DFT results

1. reaction of liquid water with SiH(GeH$_{3}$)$_{2}$-H (a cluster model of SiGe) that breaks the Si-H bond, 3 further explicit waters, in pure water, direct path with no adduct: PBE0-D3(BJ)/SMD//B3LYP-D4 (remark: this method missed its lab check; the change with temperature is unreliable) log₁₀(k$_{TST}$/s⁻¹) per bond (pure H₂O, 80 °C) -6.8, log₁₀(k$_{TST}$/s⁻¹) per bond (pure H₂O, 160 °C) -4.8
2. oxidation of the Ge–H bond in the germanium cluster model Ge(GeH$_{3}$)$_{2}$(OH)-H by HO$_{2}$⁻ in water, 3 further explicit waters, etchant at 1 mol/L, one-step oxidation: PBE0-D3(BJ)/SMD//B3LYP-D4 (remark: this method missed its lab check; the change with temperature is unreliable; B3LYP-D4 and ωB97M-V disagree, so the saddle may be misplaced; ωB97M-V's barriers for Ge and SiGe are far above those from measured etch rates) log10 of the Eyring rate constant per bond (s⁻¹) at 80 °C and 1 M etchant -3.3
3. aqueous cleavage of the Si-O bond of SiF3-OSO2OH (a cluster model of SiO2 in sulfuric acid) by water (helped by H3PO4), 3 further explicit waters, etchant at 1 mol/L, associative path: PBE0-D3(BJ)/SMD//B3LYP-D4 (remark: this method missed its lab check; the change with temperature is unreliable; a lower path may exist) log10 of the Eyring rate constant per bond (s⁻¹) at 80 °C and 1 M etchant 7.7, log10 of the Eyring rate constant per bond (s⁻¹) at 160 °C and 1 M etchant 8.8
4. the aqueous oxidation of the Si-Si bond of Si(SiH3)2F-SiH3 (a cluster model of silicon) by peracetic acid, 3 further explicit waters, etchant at 1 mol/L, multistep oxidation: r2SCAN-D4/SMD//B3LYP-D4 (remark: this method missed its lab check; the change with temperature is unreliable) log10 of the Eyring rate constant per bond (s⁻¹) at 80 °C and 1 M etchant 5.6
5. aqueous H$_{2}$O$_{2}$ oxidation of the Si–H bond in the SiGe model cluster Si(GeH$_{3}$)F$_{2}$–H, 3 further explicit waters, etchant at 1 mol/L, multistep oxidation: r2SCAN-D4/SMD//B3LYP-D4 (remark: this method missed its lab check; the change with temperature is unreliable) log10 of the Eyring rate constant per bond (s⁻¹) at 80 °C and 1 M etchant 6.6
6. aqueous cleavage of the B-N bond of B(OH)2-NHBH2 (a cluster model of boron nitride) by HF with H3O⁺, 3 further explicit waters, etchant at 1 mol/L, its parts already together, associative path: ωB97M-V/C-PCM//B3LYP-D4 (remark: this method missed its lab check; the change with temperature is unreliable) log10 of the Eyring rate constant per bond (s⁻¹) at 80 °C and 1 M preassociated etchant 2.0
7. the aqueous cleavage of the Ti-N bond of Ti(OH)3-NHTi(OH)3 (a cluster model of the oxidised surface of a nitride of Ti) by F⁻, 3 further explicit waters, etchant at 1 mol/L, a path on which the metal first binds the new group: PBE0-D3(BJ)/SMD//B3LYP-D4 (remark: this method missed its lab check; the change with temperature is unreliable; the metal has fewer neighbors than in many solids, so may react far more easily than its film; the metal may hold too few waters; ωB97M-V's barriers on metals are below measured ones; forms with a further bridge, which can be much lower, were left out) log10 of the Eyring rate constant per bond (s⁻¹) at 80 °C and 1 M etchant 9.6
8. the aqueous cleavage of the Al-O bond of Al(OH)2(H2O)-OSi(OH)3 (a cluster model of a silicate of Al) by HBr, 3 further explicit waters, etchant at 1 mol/L, its parts already together, a path on which the metal first binds the new group: LC-ωPBE-D3(BJ)/SMD//B3LYP-D4 (remark: this method missed its lab check; the change with temperature is unreliable; the metal has fewer neighbors than in many solids, so may react far more easily than its film; the metal may hold too few waters; ωB97M-V's barriers on metals are below measured ones; forms with a further bridge, which can be much lower, were left out) log10 of the Eyring rate constant per bond (s⁻¹) at 80 °C and 1 M preassociated etchant 4.1
9. aqueous-phase HF attack on a GeH(GeH$_{3}$)$_{2}$–H cluster representing germanium with cleavage of the Ge–H bond, 6 further explicit waters, etchant at 1 mol/L, direct path with no adduct: ωB97M-V/C-PCM//B3LYP-D4 (remark: this method missed its lab check; the change with temperature is unreliable; ωB97M-V's barriers for Ge and SiGe are far above those from measured etch rates) log10 of the Eyring rate constant per bond (s⁻¹) at 80 °C and 1 M etchant -11.2
10. cleavage of the Ge–Si bond by aqueous OH⁻ in the GeH(GeH$_{3}$)$_{2}$-SiH$_{3}$ cluster model of SiGe, 3 further explicit waters, etchant at 1 mol/L, direct path with no adduct: LC-ωPBE-D3(BJ)/SMD//B3LYP-D4 (remark: this method missed its lab check; the change with temperature is unreliable; ωB97M-V's barriers for Ge and SiGe are far above those from measured etch rates) log10 of the Eyring rate constant per bond (s⁻¹) at 80 °C and 1 M etchant -8.8
11. Si(NH$_{2}$)-NH + HF/H$_{3}$O⁺ reaction (aq, Si–N cleavage, corner site of the Si$_{4}$(NH)$_{6}$ cage model of silicon nitride, other corners bearing H), 3 further explicit waters, etchant at 1 mol/L, its parts already together, direct path with no adduct: ωB97M-V/C-PCM//B3LYP-D4 (remark: this method missed its lab check; the change with temperature is unreliable; ωB97M-V's Si-N barriers are far below those from measured etch rates) log10 of the Eyring rate constant per bond (s⁻¹) at 80 °C and 1 M preassociated etchant 9.9
12. Ge–Ge oxidation by H$_{2}$O$_{2}$(aq) in the GeH(GeH$_{3}$)F-GeH$_{3}$ cluster model of Ge, 3 further explicit waters, etchant at 1 mol/L, multistep oxidation: r2SCAN-D4/SMD//B3LYP-D4 (remark: this method missed its lab check; the change with temperature is unreliable; ωB97M-V's barriers for Ge and SiGe are far above those from measured etch rates) log10 of the Eyring rate constant per bond (s⁻¹) at 80 °C and 1 M etchant -1.4
13. wet-chemical oxidation of the Ge-H bond in a Ge(SiH$_{3}$)$_{3}$-H cluster representing SiGe by aqueous HO$_{2}$⁻, 3 further explicit waters, etchant at 1 mol/L, one-step oxidation: ωB97M-V/C-PCM//B3LYP-D4 (remark: this method missed its lab check; the change with temperature is unreliable; probably too high, as this functional overestimates saddles with a long O-O bond; ωB97M-V's barriers for Ge and SiGe are far above those from measured etch rates) log10 of the Eyring rate constant per bond (s⁻¹) at 80 °C and 1 M etchant -8.0
14. the aqueous cleavage of the Si-N bond of Si(OPO(OH)2)(OH)2-NHSiH3 (a cluster model of nitride in phosphoric acid) by F⁻, 3 further explicit waters, etchant at 1 mol/L, associative path: r2SCAN-D4/SMD//B3LYP-D4 (remark: this method missed its lab check; the change with temperature is unreliable; ωB97M-V's Si-N barriers are far below those from measured etch rates) log10 of the Eyring rate constant per bond (s⁻¹) at 80 °C and 1 M etchant 8.2
15. aqueous Si–N bond cleavage in Si(NH$_{2}$)$_{3}$-N(SiH$_{3}$)$_{2}$ (Si3N4 cluster model) by H2O with the assistance of H$_{2}$SO$_{4}$, 3 further explicit waters, etchant at 1 mol/L, its parts already together, associative path: ωB97M-V/C-PCM//B3LYP-D4 (remark: this method missed its lab check; the change with temperature is unreliable; probably overstates the barrier, as another protonated group would leave first; ωB97M-V's Si-N barriers are far below those from measured etch rates) log10 of the Eyring rate constant per bond (s⁻¹) at 80 °C and 1 M preassociated etchant -1.8, log10 of the Eyring rate constant per bond (s⁻¹) at 160 °C and 1 M preassociated etchant 0.9
16. cleavage of the Si–O bond by aqueous HF$_{2}$⁻ in the Si(OH)$_{2}$F-OSi(OH)$_{3}$ cluster model of SiO$_{2}$, 3 further explicit waters, etchant at 1 mol/L, associative path: PBE0-D3(BJ)/SMD//B3LYP-D4 (remark: this method missed its lab check; the change with temperature is unreliable) log10 of the Eyring rate constant per bond (s⁻¹) at 80 °C and 1 M etchant 5.6
17. Si–O bond cleavage in Si(OSiH$_{3}$)$_{2}$(OH)-OH (a cluster model of SiO$_{2}$) by F⁻ in aqueous solution, 3 further explicit waters, etchant at 1 mol/L, associative path: PBE0-D3(BJ)/SMD//B3LYP-D4 (remark: this method missed its lab check; the change with temperature is unreliable) log10 of the Eyring rate constant per bond (s⁻¹) at 80 °C and 1 M etchant -2.1
18. HF attack on SiF$_{3}$-OB(OH)$_{3}$⁻, a cluster representing borosilicate glass, with Si–O bond breaking in aqueous medium, 3 further explicit waters, etchant at 1 mol/L, associative path: LC-ωPBE-D3(BJ)/SMD//B3LYP-D4 (remark: this method missed its lab check; the change with temperature is unreliable) log10 of the Eyring rate constant per bond (s⁻¹) at 80 °C and 1 M etchant 8.0
19. ethylenediamine-assisted Si–O hydrolysis step in the aqueous etching of SiO$_{2}$ (modeled by the Si(OH)$_{2}$F-OSi(OH)$_{3}$ cluster), 3 further explicit waters, etchant at 1 mol/L, associative path: r2SCAN-D4/SMD//B3LYP-D4 (remark: this method missed its lab check; the change with temperature is unreliable) log10 of the Eyring rate constant per bond (s⁻¹) at 80 °C and 1 M etchant 5.6
20. cleavage of the Zn–O bond of the Zn(OH)(H$_{2}$O)$_{2}$–OZn(OH)(H$_{2}$O)$_{2}$ cluster by H$_{3}$PO$_{4}$ in aqueous solution (model of In, Ga, Zn or Sn oxide, e.g. IGZO or ITO), 3 further explicit waters, etchant at 1 mol/L, a path on which the metal first binds the new group: r2SCAN-D4/SMD//B3LYP-D4 (remark: this method missed its lab check; the change with temperature is unreliable; the metal has fewer neighbors than in many solids, so may react far more easily than its film; the metal may hold too few waters; ωB97M-V's barriers on metals are below measured ones; forms with a further bridge, which can be much lower, were left out) log10 of the Eyring rate constant per bond (s⁻¹) at 80 °C and 1 M etchant 8.9, log10 of the Eyring rate constant per bond (s⁻¹) at 160 °C and 1 M etchant 9.7
21. the aqueous cleavage of the Si-N bond of Si(NHSiH3)2F-NHSiH3 (a cluster model of silicon nitride) by HF2⁻ with NH4⁺, 3 further explicit waters, etchant at 1 mol/L, its parts already together, associative path: PBE0-D3(BJ)/SMD//B3LYP-D4 (remark: this method missed its lab check; the change with temperature is unreliable; ωB97M-V's Si-N barriers are far below those from measured etch rates) log10 of the Eyring rate constant per bond (s⁻¹) at 80 °C and 1 M preassociated etchant 3.6
22. aqueous cleavage of the Si-O bond of Si(OSi(OH)3)2(OH)-OSi(OH)3 (a cluster model of SiO2) by OH⁻, 3 further explicit waters, etchant at 1 mol/L, associative path: ωB97M-V/C-PCM//B3LYP-D4 (remark: this method missed its lab check; the change with temperature is unreliable) log10 of the Eyring rate constant per bond (s⁻¹) at 80 °C and 1 M etchant 3.5
23. the aqueous oxidation of the Si-Si bond of Si(SiH3)(CH3)(OH)-SiH3 (a cluster model of silicon with carbon) by HO2⁻, 3 further explicit waters, etchant at 1 mol/L, multistep oxidation: ωB97M-V/C-PCM//B3LYP-D4 (remark: this method missed its lab check; the change with temperature is unreliable) log10 of the Eyring rate constant per bond (s⁻¹) at 80 °C and 1 M etchant 7.1
24. aqueous-phase reaction of two molecules of HF with the Si model cluster Si(SiH$_{3}$)(OH)$_{2}$-SiH$_{3}$ that breaks the Si–Si bond, 3 further explicit waters, etchant at 1 mol/L, its parts already together, associative path: ωB97M-V/C-PCM//B3LYP-D4 (remark: this method missed its lab check; the change with temperature is unreliable) log10 of the Eyring rate constant per bond (s⁻¹) at 80 °C and 1 M preassociated etchant -1.3